Formula, Symmetry, System, Method, Remark, Result
TaTiN2, P4/mmm, Co in dilute solid solution, r²SCAN, it replaces Ta, ΔH_soln (at solute saturation) -0.24 eV; misfit volume ΔV -2.2 Å³ per solute atom; impurity magnetic moment 1.9 μB
IrMn3Ge, P213, P in dilute solid solution, r²SCAN, it replaces Ge, ΔH_soln (at solute saturation) 0.72 eV; misfit volume ΔV -4.4 Å³ per solute atom
MoP, P-6m2, dilute La solute, r²SCAN, it replaces Mo, ΔH_soln (at solute saturation) 4.94 eV; misfit volume ΔV 20.0 Å³ per solute atom
Nb3Se4, P63/m, Cu in dilute solid solution, r²SCAN, it replaces Nb, ΔH_soln (at solute saturation) 1.04 eV; misfit volume ΔV 5.1 Å³ per solute atom
alpha-zirconium monosilicide, -, As in dilute solid solution, r²SCAN, it replaces Si, ΔH_soln (at solute saturation) 0.86 eV; misfit volume ΔV 1.8 Å³ per solute atom
Fe6Ge5, C2/m, dilute B solute on Ge's site, r²SCAN, -, ΔH_soln (at solute saturation) 1.00 eV; misfit volume ΔV -4.6 Å³ per solute atom; impurity magnetic moment -0.2 μB
AlB2-type MgB2, P6/mmm, dilute Ca solute on Mg's site, r²SCAN, -, ΔH_soln (at solute saturation) 2.03 eV; misfit volume ΔV 7.4 Å³ per solute atom
MnP-type nickel monosilicide, -, Sr in dilute solid solution, r²SCAN, it replaces Si, ΔH_soln (at solute saturation) 3.97 eV; misfit volume ΔV 17.1 Å³ per solute atom
CuPt7, Fm-3m, Mn in dilute solid solution, r²SCAN, it replaces Cu, ΔH_soln (at solute saturation) -0.03 eV; misfit volume ΔV 2.3 Å³ per solute atom; impurity magnetic moment 4.2 μB
Mo5Ge3, I4/mcm, Ga in dilute solid solution, r²SCAN, it replaces Ge, ΔH_soln (at solute saturation) -0.25 eV; misfit volume ΔV 0.0 Å³ per solute atom
FeMnGe, P-3m1, Ta in dilute solid solution, r²SCAN, it replaces Mn, ΔH_soln (at solute saturation) 0.40 eV; misfit volume ΔV 6.4 Å³ per solute atom
tetragonal pentamolybdenum trisilicide, I4/mcm, Mn in dilute solid solution, r²SCAN, it replaces Mo, ΔH_soln (at solute saturation) 0.16 eV; misfit volume ΔV -2.9 Å³ per solute atom; impurity magnetic moment 2.8 μB
V5Si3 (pentavanadium trisilicide), P63/mcm, dilute B on the Si site, r²SCAN, -, ΔH_soln (at solute saturation) 1.91 eV; misfit volume ΔV -6.6 Å³ per solute atom
Au2Ag, Immm, Al in dilute solid solution, r²SCAN, it replaces Ag, ΔH_soln (at solute saturation) 0.31 eV; misfit volume ΔV -2.7 Å³ per solute atom
NiTaB2, Pnma, Au in dilute solid solution, r²SCAN, it replaces Ni, ΔH_soln (at solute saturation) 2.56 eV; misfit volume ΔV 8.1 Å³ per solute atom
B2 nickel monoaluminide, Pm-3m, Mn in dilute solid solution, r²SCAN, it replaces Al, ΔH_soln (at solute saturation) 0.12 eV; misfit volume ΔV 1.2 Å³ per solute atom; impurity magnetic moment 3.7 μB
η-AuSn4, Ccce, dilute Zn solute, r²SCAN, it replaces Sn, ΔH_soln (at solute saturation) 0.23 eV; misfit volume ΔV -10.5 Å³ per solute atom
C40 niobium disilicide, -, P in dilute solid solution, r²SCAN, it replaces Si, ΔH_soln (at solute saturation) 0.46 eV; misfit volume ΔV -1.3 Å³ per solute atom
AgCu7, Fm-3m, Bi in dilute solid solution, r²SCAN, it replaces Cu, ΔH_soln (at solute saturation) 1.14 eV; misfit volume ΔV 15.8 Å³ per solute atom
C49 TiSi2, Cmcm, dilute In solute, r²SCAN, it replaces Si, ΔH_soln (at solute saturation) 1.15 eV; misfit volume ΔV 9.6 Å³ per solute atom
Co2B (dicobalt boride), I4/mcm, Ni in dilute solid solution, r²SCAN, it replaces Co, ΔH_soln (at solute saturation) 0.18 eV; misfit volume ΔV 0.0 Å³ per solute atom; impurity magnetic moment 0.4 μB
WCoP, Pnma, dilute Si solute, r²SCAN, it replaces P, ΔH_soln (at solute saturation) 0.27 eV; misfit volume ΔV 1.0 Å³ per solute atom
Tb4Sb3, I-43d, dilute Mg solute, r²SCAN+rVV10, it replaces Sb, ΔH_soln (at solute saturation) 0.86 eV; misfit volume ΔV 3.1 Å³ per solute atom
hexagonal Pd2Ge, P-62m, Cu in dilute solid solution, r²SCAN, it replaces Pd, ΔH_soln (at solute saturation) 0.11 eV; misfit volume ΔV -2.1 Å³ per solute atom
NiPtSi2, P21/m, dilute Sb solute, r²SCAN, it replaces Si, ΔH_soln (at solute saturation) 1.29 eV; misfit volume ΔV 10.0 Å³ per solute atom
rock salt tantalum nitride, -, dilute Ti on the Ta site, r²SCAN, -, ΔH_soln (at solute saturation) -0.44 eV; misfit volume ΔV -3.4 Å³ per solute atom
RuCo, Pmma, Si in dilute solid solution, r²SCAN, it replaces Co, ΔH_soln (at solute saturation) 0.14 eV; misfit volume ΔV 1.4 Å³ per solute atom
MAX-phase GaTa2C, -, dilute B on the C site, r²SCAN, -, ΔH_soln (at solute saturation) 0.12 eV; misfit volume ΔV 4.2 Å³ per solute atom
MnLaSi2, Cmcm, Ga in dilute solid solution, r²SCAN, it replaces Si, ΔH_soln (at solute saturation) 0.11 eV; misfit volume ΔV 2.4 Å³ per solute atom
Cu4Hf3Si2, P-62m, As in dilute solid solution, r²SCAN, it replaces Si, ΔH_soln (at solute saturation) 0.18 eV; misfit volume ΔV 1.8 Å³ per solute atom
Mo2C (dimolybdenum carbide), P-31m, dilute vanadium on the Mo site, r²SCAN, -, ΔH_soln (at solute saturation) 0.14 eV; misfit volume ΔV -2.3 Å³ per solute atom
Al3Hf3C5, P63/mmc, Rh in dilute solid solution, r²SCAN, it replaces Al, ΔH_soln (at solute saturation) 3.99 eV; misfit volume ΔV 2.6 Å³ per solute atom